First-principles data

ordered Hf0.5Zr0.5O2 (Pc), Ag-for-Hf substitution (AgHf), total magnetization (μB): 2 for q = +1, 1 for q = 0, metastable minimum for q = 0 by DD-r²SCAN (remark: the same atoms are lower as another defect; the carrier changes its orbital on the way; the host also self-traps holes; from an extrapolated curve; such barriers missed their lab check, and real ones can be far lower) => classical activation energy for hole capture at charge 0, from the CC diagram 0.00 eV
bixbyite In2O3 (Ia-3), Al on In's site next to W on In's site, charge +3, C1 symmetry, further mode above the host's phonon bands: the 3rd highest of 3, largest on an O with 1 W, 3 In and 5 O as neighbours by r2SCAN meta-GGA => ω_harm 650 cm⁻¹
the gas-phase oxygen transfer Rh(CH2CHCH2)(CO)2 + N2O → RhO(CH2CHCH2)(CO)2 + N2 by r²SCAN-D4//ωB97X-D3(BJ) (remark: the same calculation in ωB97M-V missed its lab check on activation energies; part of the path wasn't followed, so the barrier may be higher; a far lower saddle may exist) => activation enthalpy at 298 K relative to the separated reactants on the singlet surface 167.0 kJ mol⁻¹
amorphous In-Ga-Zn oxide (In:Ga:Zn = 5:1:3), Zn atom (bonded to 5 O; 2.85 Å from the defect) at interstitial H (charge -1; as a hydroxyl; nearest metals Zn at 2.5 Å, Zn at 2.8 Å, In at 2.8 Å, In at 2.8 Å and Zn at 2.8 Å) by r2SCAN meta-GGA (remark: such values missed their lab check; a learned potential made the glass; it may ionize in a larger cell; metals trap two of the electrons, and in HSE06 such forms are almost never as stable as charge +1; includes a lasting rearrangement of the glass) => ⁶⁷Zn quadrupole coupling C_Q (eQV_zz/h) 17.6 MHz, electric field gradient asymmetry parameter 0.85
Si(110) covered with hydrogen except at the reacting site, band of the rock of SiH3 bonded to Si (mixed with the rock of SiH3 bonded to Ge; 2 modes per cell) at the reacting site after the step Si2H6(g) → SiH3* + SiH3* (at two bonded surface atoms (bare Si and bare Ge)), cell covering 1.3 square nanometres by r²SCAN+rVV10 (remark: not checked against measurements; the product may have lower forms) => absolute IR intensity A per cell (E-field perpendicular to the surface) 0.7 km/mol
zircon-type HfO4Si, La–La complex (LaHf–LaHf), charge 0, spin 1, about C1 symmetry, nucleus: La with 8 O at 2.26 to 2.48 Å, part of the defect, 4.83 Å from the atom with the most spin by r²SCAN on HSE06 geometries (remark: the defect's images may have set the spin's place; the isotropic part lacks core polarization) => isotropic hyperfine constant a_iso of ¹³⁹La 11.9 MHz, anisotropic ¹³⁹La hyperfine coupling constant b (A∥ = a + 2b) 17.5 MHz
cubic Al2Pt (Fm-3m), Hf diffusion via vacancies, Al-site species + V_Al pair, chemical-potential range cut off by elemental precipitation or spontaneous vacancies, stability against other compounds not imposed by RPBE on r²SCAN geometries (remark: the same calculation in r2SCAN missed its lab check; diffusion in real samples may be far faster) => Ea for diffusion, equilibrium cv, Pt-rich 1.59 eV, Ea for diffusion, equilibrium cv, Al-rich 2.91 eV
amorphous In-Ga-Zn oxide (In:Ga:Zn = 2:1:2), Ga atom (bonded to 4 O at 1.83 to 1.91 Å), defect-free, quenched sample 6 by r2SCAN meta-GGA (remark: such values missed their lab check; a learned potential made the glass) => ⁷¹Ga quadrupole coupling constant (C_Q) -14.1 MHz, electric field gradient asymmetry parameter 0.81
amorphous multicomponent oxide with In, Ga and Zn cations in a mole ratio of 2:3:1, O atom (of those within 4 Å) whose 1s level changes most at an O vacancy (charge 0) by r²SCAN ΔSCF (remark: not checked against measurements; a learned potential made the glass; some sites may ionize in a larger cell; some sites include a lasting rearrangement of the glass) => average O 1s chemical shift from the mean oxygen binding energy in the defect-free film (32 sites) -0.15 eV, O 1s BE shift vs. the defect-free film's O mean (lowest of 32 sites) -1.06 eV, ΔBE(O 1s) relative to the O mean in the defect-free film (max of 32 sites) 1.25 eV, 1σ spread of the O 1s core-level binding-energy shift over 32 sites 0.54 eV, ΔEB(O 1s) averaged over the 6 sites with a first coordination shell of 2 In and 1 Ga, measured from the mean O value in the film without defects -0.54 eV, average O 1s chemical shift for oxygen bonded to 2 In, 1 Ga and 1 Zn (3 sites, relative to the mean oxygen binding energy in the defect-free film) 0.07 eV
B3 AlP, interstitial Mg atom (Mg_i), defect charge +2, conc. 1E20 cm-3, temp. 300 K, relaxation-time approx., w/o free-carrier scattering by PBEsol (partly with r²SCAN force constants) + T-matrix and Boltzmann transport (remark: the same calculation in r2SCAN missed its lab check on dopants that give free carriers; the defect's scattering is probably a little low) => frequency below which phonons contribute 50% of κL 2.1 THz, Λph at 50% cumulative κph 420 nm
aqueous cleavage of the Si-Ge bond of Si(OH)2-Ge on an edge of a ten-atom cage cut from silicon and capped with H, as on a (100) face, with Si elsewhere (a cluster model of SiGe) by HF, associative pathway, 3 additional explicit waters, etchant concentration 1 mol/L by r²SCAN-D4/SMD//B3LYP-D4 (remark: this method missed its lab check; ωB97M-V's barriers for Ge and SiGe are far above those from measured etch rates) => ΔG‡(25 °C, largest rise from reactants or any earlier minimum) 47.5 kJ mol⁻¹, base-10 logarithm of the per-bond Eyring rate in s⁻¹ at 25 °C and an etchant concentration of 1 mol L⁻¹ 4.5
monoclinic HfO2 (P21/c), Nb on Hf's site next to interstitial N, in its lowest form at each charge by r2SCAN meta-GGA (remark: the pair may not be bound; the supercell may bias an open shell's anisotropy; not checked against measurements) => strain derivative of the defect formation energy, dE_f/dε, for biaxial tension in the (001) plane, q = +3, EF at the VBM -31 meV/%, strain derivative of the defect formation energy under uniaxial tension along [100], charge state +3, Fermi level at the VBM 69 meV/%
α-Al2O3 (R-3c), interstitial Co atom (Co_i), charge +2, spin 3/2, about Ci symmetry, nucleus: Al with 6 O at 1.82 to 1.99 Å and 1 Co at 2.25 Å, 2.25 Å from the atom with the most spin, mean of 2 alike by DD-PBE0 on HSE06 geometries (remark: the isotropic part lacks core polarization) => isotropic hyperfine parameter a for ²⁷Al -5.55 MHz, ²⁷Al anisotropic hyperfine constant b (A∥ = a + 2b) 1.22 MHz
amorphous ternary oxide containing gallium and zinc in a mole ratio of 5 to 1, O atom (bonded to 2 Ga and 1 Zn; 3.29 Å from the defect) at interstitial H (charge -1; as a hydroxyl; nearest metals Ga at 2.5 Å, Ga at 2.8 Å, Ga at 2.8 Å, Ga at 2.8 Å and Zn at 3.2 Å) by LAK on r²SCAN geometries (remark: such values missed their lab check; a learned potential made the glass; metals trap two of the electrons) => ¹⁷O quadrupole coupling C_Q (eQV_zz/h) 5.35 MHz
rhombohedral perovskite AlLaO3, B-for-La substitution (BLa) by r²SCAN with HSE06 band edges (remark: r2SCAN misplaces the host's 4f levels; a lower state may be missing; the host's gap may be too narrow) => transition level (0/2−) above Ev 4.89 eV, transition level (0/2−) below Ec 0.42 eV
monoclinic Ga2O3, Al–Mg complex (AlGa–MgGa), charge +1, spin 1, on the Ga site with 6 O at a mean 2.00 Å and the Ga site with 6 O at a mean 2.00 Å, about C1 symmetry, nucleus: Ga with 4 O at 1.80 to 1.93 Å, 3.63 Å from the atom with the most spin by HSE06 hybrid DFT (remark: the isotropic part lacks core polarization) => ⁶⁹Ga isotropic hyperfine coupling -37.6 MHz, b(⁶⁹Ga) (axial hf term, A∥ = a + 2b) 1.03 MHz